DFT (r2SCAN) run on triclinic B5C36N5 (P1), element: N finished: mean N 1s core-level shift due to screening = 1.65 eV